DFT results

formula & space group & case & theory & remark & result \\
\hline
pristine Ta(110) & - & surface Ta atom (bonded to 10 Ta, and to N of the adsorbate; 0.3 Å above the adsorbate-free surface's top heavy atom; one of 2 alike) beside intact adsorbed SiMe2(NMe2)2, adsorbate coverage of 0.81 per nm² & r2SCAN on r2SCAN+rVV10 geometries & at best metastable, as a reacted form is lower & Bader charge on Ta in the ground state 0.20 e; atoms-in-molecules (AIM) charge on Ta with the core vacancy present and its charge counted -0.50 e \\
bare θ-TaN(0001), ending in Ta & - & surface Ta atom (bonded to 3 N, and to 2 O of the adsorbate; level with the adsorbate-free surface's top heavy atom) beside reacted hexafluoroacetylacetone (enol) (split into C5HF6O2 (on Ta) and H (on Ta)), adsorbate coverage of 1.12 per nm² & r2SCAN on r2SCAN+rVV10 geometries & the surface is metastable, as it has a lower form; other products may be lower & Bader charge on Ta in the ground state 1.35 e; atoms-in-molecules (AIM) charge on Ta with the core vacancy present and its charge counted 0.81 e \\
2H-tungsten(IV) sulfide & - & N_{S}–Ta_{W}, 2H polytype, at the measured lattice, charge 0, atom: Ta with 1 N at 2.03 Å and 5 S at 2.45 to 2.48 Å, part of the defect & DFT-r2SCAN & - & ground-state Bader charge of Ta 1.86 e \\
Ta at an Ni site in a-Ni50Ta50 & - & average over sites & DFT-r2SCAN & a learned potential made the glass & atoms-in-molecules (AIM) charge on Ta 0.45 e; V_Bader(Ta) 15.7 Å³; on-site magnetic moment of Ta 0 μ_B; distance between Ta and the closest atom 2.42 Å \\
trinickel silicide & Pm-3m, No. 221 & Ta hopping between interstitial positions & DFT-r2SCAN & - & Bader charge on Ta at the saddle point 1.28 e; μ(Ta) at the transition state 0 μ_B; transition-state relaxation volume 32.0 Å³; closest Ta-Ni contact in the saddle-point configuration 2.19 Å; closest Ta-Si contact in the saddle-point configuration 2.36 Å \\
dinickel silicide & Pnma, No. 62 & Ta hopping between interstitial positions, short axis b, intermediate axis a, long axis c & DFT-r2SCAN & - & Bader charge on Ta in the most stable configuration 1.31 e; m_Ta, lowest-energy state 0 μ_B; relaxation volume Ω_rel of the lowest-energy state 27.2 Å³; closest Ta-Si contact in the lowest-energy structure 2.53 Å; closest Ta-Ni contact in the lowest-energy structure 2.61 Å \\
dimerized Ge(100) (2×1) with a monolayer of H, one on each dimer atom & - & Ta atom (in C8H24N4Ta; bonded to 4 N, and to Ge of the surface) of the adsorbed product of the step Ge-H* + Ta(NMe2)5 → Ge-Ta(NMe2)4* + HNMe2, adsorbate coverage of 0.78 per nm² & r2SCAN on r2SCAN+rVV10 geometries & the product may have lower forms & Bader charge on Ta in the ground state 2.41 e \\
tungsten hemicarbide & P-31m, No. 162 & Ta_{W} & DFT-r2SCAN & - & partial charge on tantalum from Bader analysis 1.41 e; atomic magnetic moment of tantalum 0 μ_B; defect relaxation volume 1.7 Å³; minimum Ta-C distance 2.14 Å \\
clean (100) surface of TiN & - & Ta atom (in Cl4Ta; bonded to 4 Cl, and to N of the surface) of the adsorbed product of the step TaCl5 → TaCl4* + Cl*, adsorbate coverage of 0.86 per nm² & r2SCAN on r2SCAN+rVV10 geometries & the product may have lower forms & Bader charge on Ta in the ground state 1.93 e; atoms-in-molecules (AIM) charge on Ta with the core vacancy present and its charge counted 1.43 e; number of electrons gained by the adsorbate on core-hole formation from Bader analysis, which overestimates the charge transfer 1.32 \\
HfZrO4 & Pc & Ta on Hf's site next to Y on Zr's site, polar orthorhombic phase, Hf and Zr in alternate (001) planes, charge 0, atom: Ta with 7 O at 1.93 to 2.26 Å, part of the defect & DFT-r2SCAN & - & ground-state Bader charge of Ta 2.93 e \\
interstitial Ta in amorphous Al2O3 & - & charge state q = 0, arithmetic mean over cells & DFT-r2SCAN & a learned potential made the glass & Bader charge of Ta at the transition state of migration 0.68 e; net spin moment at the migration saddle point 1 μ_B; nearest-neighbor distance of Ta at the transition state of migration 2.01 Å; network deformation energy of the glass in the activated state of the diffusion hop 8.94 eV \\
interstitial Ta in amorphous Mo2C & - & optimized from starting points in the largest free-volume pockets, avg. over sites & DFT-r2SCAN & a learned potential made the glass & QB(Ta), relaxed site 1.17 e; QTAIM atomic volume of Ta at the equilibrium position 13.5 Å³; μ(Ta) at the equilibrium site 0 μ_B; minimum interatomic distance to Ta at its resting site 2.15 Å \\